Computed values

## NiMgO3(0 0 1) slab in Pnma, slab thickness = 4.9 Å
DFT (LDA) results
ionization energy: 6.34 eV

## SrMg2Y in P4/mmm, (110) surface, 8.4 Å film
optB88-vdW results
remark: doubtful: it includes the strain energy of another functional's geometry
specific surface energy: 0.86 J/m^2

## Pb3SrSb2O in Imm2
TM results
remark: doubtful: the cell and its end members may not have kept one structure
mixing energy relative to Sr4Sb2O and Pb4Sb2O in the I4mm structure: -34.64 meV/atom

## Ta3CN2 in P-6m2, S substituting for N (site 1 of 2), 1 in 16
hybrid DFT (HSE06) results
remark: doubtful: it includes the strain energy of another functional's geometry
substitutional energy: 1.40 eV

## Si7C5Ge2 in I-4m2
r2SCAN+rVV10 results
electronic density of states near the Fermi level (within about 0.4 eV): 0.166 states/eV per atom

## Pt5SSe4Te5 in P3m1, neutral Cu_i, 45 atoms per supercell, pure elements as reference
r2SCAN+rVV10 results
ΔEf: 0.94 eV

## Mo5WTa2N8 in P3m1, P_N (site 3 of 8), x_P = 4.17%
DFT (r2SCAN) results
electronic density of states near the Fermi level (within about 0.4 eV): 0.364 states/eV per atom

## LiNbO3-type TiMgO3(11-20) slab in R3c, slab thickness = 7.6 Å
LDA+U results
specific surface energy: 1.85 J/m^2

## HgBa2O2Br2 in C2/m, S_Br, substitution level 1/8
optPBE-vdW results
total spin moment ms of the cell: 0.999 Bohr magnetons
largest on-site spin moment: 0.429 Bohr magnetons

## Zn4Pd3Co in P4/mmm
DFT (r2SCAN) results
unit-cell parameter a: 2.993 angstrom
unit-cell parameter c: 11.89 angstrom
ρ: 9.974 g cm⁻³
⟨dNN⟩: 2.564 angstrom
average bond length from Co to its 8 closest atoms: 2.489 angstrom

## Mn3Al10 in P63/mmc, Re substituting for Mn, 1 in 6
DFT-PBEsol results
electronic density of states near the Fermi level (within about 0.4 eV): 0.487 states/eV per atom
electron spin polarization in an energy window around EF: 7.93 %
total spin moment ms of the cell: 3.664 Bohr magnetons
largest on-site spin moment: 0.968 Bohr magnetons

## famatinite Cu3SbS4, Ru_Sb, substitution level 1/4
hybrid DFT (HSE06) results
substitutional energy: 0.58 eV